Calculated properties

Q: What does LAK on r2SCAN geometries give for a Ga atom (bonded to 4 O; 3.93 Å from the defect) at an O vacancy holding one H (charge +1; as H on metal; the missing O was bonded to 2 In and 1 Zn; nearest metals In at 2.1 Å, Zn at 2.5 Å, In at 2.6 Å, Zn at 2.9 Å and Zn at 3.7 Å) in amorphous InGaZnO4 of low density (4.75 g/cm³) (remark: such values missed their lab check; a learned potential made the glass)?
A: The nuclear quadrupole coupling constant C_Q of ⁷¹Ga is 17.7 MHz.